DFT results

With HSE06 hybrid DFT, we obtain for a Ga vacancy with added 2 H near the interface of Si3N4 on the polar faces of Al0.25Ga0.75N (3.2 Å into the Al0.25Ga0.75N from interface 1, the metal face, (0001), of Al0.25Ga0.75N against Si3N4) (remark: one site in one model; not checked against measurements) an energy required to remove 2 H as free atoms, with the charge staying at 0 of 9.65 eV, an energy required to remove 2 H as free atoms, with the charge staying at -1 of 9.74 eV, a binding energy relative to 2 free H atoms (positive if bound), Fermi level at mid-gap of Al₀.₂₅Ga₀.₇₅N of 9.74 eV and an energy to remove 2 H atoms to the free-atom limit, Fermi level at the bottom of the Al₀.₂₅Ga₀.₇₅N conduction band of 6.59 eV.

With HSE06 hybrid DFT, we obtain for a Si vacancy with added 2 H near the interface of nitrided SiO2 on 4H-SiC(11-20) (2.2 Å into the 4H-SiC from interface 1) (remark: one site in one model; the defect moves or rebonds away from this site; includes a wider rearrangement of the stack; not checked against measurements) an energy required to remove 2 H as free atoms, with the charge staying at +2 of 6.18 eV, an energy required to remove 2 H as free atoms, with the charge staying at +1 of 6.47 eV, a binding energy (positive if bound) relative to 2 free H atoms (Fermi level at the VBM of 4H-SiC) of 6.18 eV and a binding energy (positive if bound) relative to 2 free H atoms (Fermi level at mid-gap of 4H-SiC) of 7.56 eV.

With HISS, we obtain for V_O + 2 H near the a-HfO₂/a-SiO₂ interface (1.2 Å into the amorphous HfO2 from interface 1) (remark: one site in one model; a nearby site is lower; a lower state of another sort isn't counted; a lower structure may be missing; the passivant doesn't stay bonded at the defect; not checked against measurements) a binding energy of 2 H relative to free atoms (positive = bound), with the Fermi level at the valence band maximum of amorphous HfO₂ of 11.64 eV and a binding energy against dissociation into 2 free H atoms (positive = bound), at EF = EV + Eg/2 of amorphous HfO₂ of 5.29 eV.

With r2SCAN meta-GGA, we obtain for a V_O–2H complex near the HfSiO₄/Si(001) interface (0.4 Å into the amorphous HfSiO4 from interface 1, the upper (001) face of Si against HfSiO4) (remark: one site in one model; its depth differs with its charge; not checked against measurements) an Eb(2 H), free-atom reference, positive if bound, EF at EV(Si) of 5.06 eV.